Simulation summary

PBE0-D3(BJ)/SMD//B3LYP-D4 predicts that the Si-N cleavage reaction in the SiN_x wet etch by aqueous HF (model cluster Si(OH)3-NH2) (A-type (associative) path, +1 explicit H2O, 1 M etchant) (remark: this method missed its lab check; another of the molecules may react from a side branch more easily; ωB97M-V's Si-N barriers are far below those from measured etch rates) has an overall free-energy barrier ΔG‡ (25 °C, largest climb from the reactants or any earlier minimum) of 28.1 kJ mol⁻¹ and a base-10 logarithm of the per-bond Eyring rate in s⁻¹ at 25 °C and an etchant concentration of 1 mol L⁻¹ of 7.9.
LC-ωPBE-D3(BJ)/SMD//B3LYP-D4 gives the aqueous cleavage of the Si-O bond of SiF2-O in the ring SiF2O(SiH2O) (a cluster model of strained SiO2) by F⁻ (3 further explicit waters, etchant at 1 mol/L, associative path) (remark: this method missed its lab check; rough, as its top isn't a saddle) an overall free-energy barrier ΔG‡ (25 °C, largest climb from the reactants or any earlier minimum) of 36.5 kJ mol⁻¹ and a base-10 logarithm of the per-bond Eyring rate in s⁻¹ at 25 °C and an etchant concentration of 1 mol L⁻¹ of 6.4.
LC-ωPBE-D3(BJ)/SMD//B3LYP-D4 predicts that the breaking of the Ga-As bond in a cluster model of GaAs, GaCl2(H2O)-AsH2, on reaction with HBr in the aqueous phase (pathway with the new ligand coordinating to the metal first, 3 additional explicit waters, preformed etchant complex at 1 mol/L) (remark: this method missed its lab check; the metal has fewer neighbors than in many solids, so may react far more easily than its film; the metal may hold too few waters; ωB97M-V's barriers on metals are below measured ones) has an overall free-energy barrier ΔG‡ (25 °C, largest climb from the reactants or any earlier minimum) of 38.4 kJ mol⁻¹ and a base-10 logarithm of the per-bond Eyring rate in s⁻¹ at 25 °C and a pre-associated etchant concentration of 1 mol L⁻¹ of 6.1.
DLPNO-CCSD(T)/CBS//B3LYP-D4 plus ωB97M-V/SMD solvation gives the breaking of the Si-O bond in a cluster model of SiO2, Si(OSiH3)F2-OSiH3, on reaction with H3PO4 in the aqueous phase (no further explicit waters, etchant at 1 mol/L, associative path) (remark: this method missed its lab check) an overall free-energy barrier ΔG‡ (25 °C, largest climb from the reactants or any earlier minimum) of 73.7 kJ mol⁻¹ and a base-10 logarithm of the per-bond Eyring rate in s⁻¹ at 25 °C and an etchant concentration of 1 mol L⁻¹ of -0.1.
PBE0-D3(BJ)/SMD//B3LYP-D4 predicts that the HCl-assisted oxidation by H2O2 in water of the Ge-Si bond in a GeH2(OH)-SiH3 cluster representing SiGe (stepwise oxidation mechanism, with 3 additional explicit waters, etchant as a preformed complex at 1 M) (remark: this method missed its lab check; ωB97M-V's barriers for Ge and SiGe are far above those from measured etch rates) has an overall free-energy barrier ΔG‡ (25 °C, largest climb from the reactants or any earlier minimum) of 87.5 kJ mol⁻¹ and a base-10 logarithm of the per-bond Eyring rate in s⁻¹ at 25 °C and a pre-associated etchant concentration of 1 mol L⁻¹ of -2.5.
PBE0-D3(BJ)/SMD//B3LYP-D4 predicts that the aqueous cleavage of the Si-N bond of Si(NH2)2(OH)-NHSiH3 (a cluster model of silicon nitride) by H3PO4 (2 further explicit waters, etchant at 1 mol/L, associative path) (remark: this method missed its lab check; probably overstates the barrier, as another protonated group would leave first; another path, with a much lower barrier, may be taken instead; ωB97M-V's Si-N barriers are far below those from measured etch rates) has an overall free-energy barrier ΔG‡ (25 °C, largest climb from the reactants or any earlier minimum) of 40.6 kJ mol⁻¹ and a base-10 logarithm of the per-bond Eyring rate in s⁻¹ at 25 °C and an etchant concentration of 1 mol L⁻¹ of 5.7.
LC-ωPBE-D3(BJ)/SMD//B3LYP-D4 predicts that the reaction in which peracetic acid oxidizes the Si–Ge bond of the SiGe model cluster SiF3–Ge(SiH3)3 in water (stepwise oxidation mechanism, 3 additional explicit waters, etchant concentration 1 mol/L) (remark: this method missed its lab check; ωB97M-V's barriers for Ge and SiGe are far above those from measured etch rates) has an overall free-energy barrier ΔG‡ (25 °C, largest climb from the reactants or any earlier minimum) of 51.9 kJ mol⁻¹ and a base-10 logarithm of the per-bond Eyring rate in s⁻¹ at 25 °C and an etchant concentration of 1 mol L⁻¹ of 3.7.
PBE0-D3(BJ)/SMD//B3LYP-D4 gives the oxidative attack of aqueous HO2⁻ on the Ge–Si bond of the Ge(OH)3–SiH3 cluster model of SiGe (stepwise oxidation mechanism, 3 additional explicit waters, etchant concentration 1 mol/L) (remark: this method missed its lab check; ωB97M-V's barriers for Ge and SiGe are far above those from measured etch rates) a Gibbs energy of activation at 25 °C taken as the largest increase from the reactants or any preceding minimum on or off the reaction path of 65.1 kJ mol⁻¹ and a base-10 logarithm of the per-bond Eyring rate in s⁻¹ at 25 °C and an etchant concentration of 1 mol L⁻¹ of 1.4.
ωB97M-V/SMD//B3LYP-D4 gives the aqueous cleavage of the In-P bond of In(OH)2(H2O)-PH2 (a cluster model of InP) by OH⁻ (6 further explicit waters, etchant at 1 mol/L, an alternative to the lowest path found, hydrolysis) (remark: this method missed its lab check; the metal has fewer neighbors than in many solids, so may react far more easily than its film; the metal may hold too few waters; ωB97M-V's barriers on metals are below measured ones) an overall free-energy barrier ΔG‡ (25 °C, largest climb from the reactants or any earlier minimum) of 111.2 kJ mol⁻¹.
r2SCAN-D4/SMD//B3LYP-D4 predicts that Ti-O bond breaking by HF2⁻(aq) in TiO2 modeled as a Ti(OH)3-OTi(OH)3 cluster (extra explicit waters: 6, etchant: 1 M, path: new group binds to the metal first) (remark: this method missed its lab check; a lower path may exist; the metal has fewer neighbors than in many solids, so may react far more easily than its film; the metal may hold too few waters; ωB97M-V's barriers on metals are below measured ones; forms with a further bridge, which can be much lower, were left out) has an overall free-energy barrier ΔG‡ (25 °C, largest climb from the reactants or any earlier minimum) of 37.4 kJ mol⁻¹ and a base-10 logarithm of the per-bond Eyring rate in s⁻¹ at 25 °C and an etchant concentration of 1 mol L⁻¹ of 6.2.
ωB97M-V/SMD//B3LYP-D4 gives the aqueous cleavage of the Si-Ge bond of Si(GeH3)(OH)2-GeH3 (a cluster model of SiGe) by water (4 further explicit waters, in pure water, associative path) (remark: this method missed its lab check; ωB97M-V's barriers for Ge and SiGe are far above those from measured etch rates) an overall free-energy barrier ΔG‡ (25 °C, largest climb from the reactants or any earlier minimum) of 69.4 kJ mol⁻¹ and a base-10 logarithm of the per-bond Eyring rate (s⁻¹) in neat water at 25 °C of 0.6.
LC-ωPBE-D3(BJ)/SMD//B3LYP-D4 gives HF/H3O⁺ attack on the Si-N bond of SiF2-NH in the cyclic Si3N4 model cluster SiF2NH(SiH2NH) in aqueous solution (extra explicit H2O: 3, etchant: 1 mol/L, preassociated, mechanism: associative) (remark: this method missed its lab check; rough, as its top isn't a saddle; ωB97M-V's Si-N barriers are far below those from measured etch rates) an overall free-energy barrier ΔG‡ (25 °C, largest climb from the reactants or any earlier minimum) of 30.1 kJ mol⁻¹ and a base-10 logarithm of the per-bond Eyring rate in s⁻¹ at 25 °C and a pre-associated etchant concentration of 1 mol L⁻¹ of 7.5.
PBE0-D3(BJ)/SMD//B3LYP-D4 gives the reaction in which HF, acting with HCl, splits the Si–O bond of Si(CH3)2(OH)–OSiH3 (a cluster model of a low-dielectric-constant organosilicate) in water (3 additional explicit water molecules, 1 M preassociated etchant, alternative associative pathway, not the lowest path found) (remark: this method missed its lab check) an overall free-energy barrier ΔG‡ (25 °C, largest climb from the reactants or any earlier minimum) of 70.8 kJ mol⁻¹.
DLPNO-CCSD(T)/CBS//B3LYP-D4 plus ωB97M-V/SMD solvation gives silicon oxidation by aqueous H2O2 in the cluster approximation (Si-Si bond of SiF3-SiH2F) (stepwise oxidation mechanism, 3 additional explicit waters, etchant concentration 1 mol/L) (remark: this method missed its lab check) an overall free-energy barrier ΔG‡ (25 °C, largest climb from the reactants or any earlier minimum) of 44.1 kJ mol⁻¹ and a base-10 logarithm of the per-bond Eyring rate in s⁻¹ at 25 °C and an etchant concentration of 1 mol L⁻¹ of 5.1.
ωB97M-V/C-PCM//B3LYP-D4 predicts that aqueous-phase Si–O bond cleavage by H2O in a Si(CH3)(OH)2-OSiH3 cluster model of low-k organosilicate glass (1 further explicit water, in pure water, an alternative to the lowest path found, associative path) (remark: this method missed its lab check) has an overall free-energy barrier ΔG‡ (25 °C, largest climb from the reactants or any earlier minimum) of 131.7 kJ mol⁻¹.
LC-ωPBE-D3(BJ)/SMD//B3LYP-D4 gives aqueous-phase Si–O bond cleavage by H2O in a Si(CH3)F2-OSiH3 cluster model of low-k organosilicate glass (+3 explicit H2O, pure H2O, associative) (remark: this method missed its lab check) an overall free-energy barrier ΔG‡ (25 °C, largest climb from the reactants or any earlier minimum) of 70.4 kJ mol⁻¹ and a base-10 logarithm of the per-bond Eyring rate (s⁻¹) in neat water at 25 °C of 0.5.
LC-ωPBE-D3(BJ)/SMD//B3LYP-D4 predicts that silicon–oxygen bond rupture by HF2⁻ together with NH4⁺ in water for the Si(CH3)(OH)2–OSi(OH)3 cluster representing a low-k organosilicate (3 additional explicit water molecules, 1 M preassociated etchant, alternative associative pathway, not the lowest path found) (remark: this method missed its lab check) has an overall free-energy barrier ΔG‡ (25 °C, largest climb from the reactants or any earlier minimum) of 60.6 kJ mol⁻¹.
PBE0-D3(BJ)/SMD//B3LYP-D4 gives the aqueous cleavage of the Si-H bond of SiH(OH)2-H by HF (3 further explicit waters, etchant at 1 mol/L, an alternative to the lowest path found, associative path) (remark: this method missed its lab check; a structure keeps a stray imaginary mode) an overall free-energy barrier ΔG‡ (25 °C, largest climb from the reactants or any earlier minimum) of 66.7 kJ mol⁻¹.
LC-ωPBE-D3(BJ)/SMD//B3LYP-D4 gives the aqueous cleavage of the Si-O bond of Si(OSiH3)2(NH2)-OSiH3 (a cluster model of silicon oxynitride) by H3PO4 (3 further explicit waters, etchant at 1 mol/L, an alternative to the lowest path found, associative path) (remark: this method missed its lab check; rough, as a constrained structure stands in for a saddle) an overall free-energy barrier ΔG‡ (25 °C, largest climb from the reactants or any earlier minimum) of 49.9 kJ mol⁻¹.
r2SCAN-D4/SMD//B3LYP-D4 predicts that the aqueous cleavage of the Si-P bond of SiF3-PH2 (a cluster model of phosphorus-doped silicon) by HF2⁻ (3 further explicit waters, etchant at 1 mol/L, an alternative to the lowest path found, associative path) (remark: this method missed its lab check; rough, as a constrained structure stands in for a saddle) has an overall free-energy barrier ΔG‡ (25 °C, largest climb from the reactants or any earlier minimum) of 31.0 kJ mol⁻¹.
ωB97M-V/SMD//B3LYP-D4 predicts that the aqueous H2O2 etch step on an oxidized Sn nitride surface (cluster Sn(OH)3-NHSn(OH)3, Sn-N bond broken, O-O bond kept) (pathway other than the lowest located, new ligand first coordinates at the metal center, 3 additional waters treated explicitly, 1 molar etchant) (remark: this method missed its lab check; rough, as a constrained structure stands in for a saddle; the metal has fewer neighbors than in many solids, so may react far more easily than its film; the metal may hold too few waters; ωB97M-V's barriers on metals are below measured ones; forms with a further bridge, which can be much lower, were left out) has an overall free-energy barrier ΔG‡ (25 °C, largest climb from the reactants or any earlier minimum) of 64.8 kJ mol⁻¹.
LC-ωPBE-D3(BJ)/SMD//B3LYP-D4 predicts that the aqueous cleavage of the Ge-O bond of Ge(OH)3-OGe(OH)3 (a cluster model of GeO2) by H3PO4 (6 further explicit waters, etchant at 1 mol/L, associative path) (remark: this method missed its lab check; B3LYP-D4 and ωB97M-V disagree, so the saddle may be misplaced) has an overall free-energy barrier ΔG‡ (25 °C, largest climb from the reactants or any earlier minimum) of 41.3 kJ mol⁻¹ and a base-10 logarithm of the per-bond Eyring rate in s⁻¹ at 25 °C and an etchant concentration of 1 mol L⁻¹ of 5.6.
ωB97M-V/C-PCM//B3LYP-D4 gives the HO2⁻(aq) oxidation of the Si–C bond of the SiC or SiCO cluster model SiF3–CH2SiH3 (stepwise oxidation mechanism, 3 additional explicit waters, etchant concentration 1 mol/L) (remark: this method missed its lab check; probably too high, as this functional overestimates saddles with a long O-O bond) a Gibbs energy of activation at 25 °C taken as the largest increase from the reactants or any preceding minimum on or off the reaction path of 129.2 kJ mol⁻¹ and a base-10 logarithm of the per-bond Eyring rate in s⁻¹ at 25 °C and an etchant concentration of 1 mol L⁻¹ of -9.8.
PBE0-D3(BJ)/SMD//B3LYP-D4 predicts that aqueous Si-N acid hydrolysis of Si(NH2)2(OH)-NHSiH3 (SiN cluster model) with H3O⁺ (1 further explicit water, [etchant] = 1 M, associative path, not the lowest found) (remark: this method missed its lab check; with so few waters the barrier may be far off; ωB97M-V's Si-N barriers are far below those from measured etch rates) has an overall free-energy barrier ΔG‡ (25 °C, largest climb from the reactants or any earlier minimum) of 92.3 kJ mol⁻¹.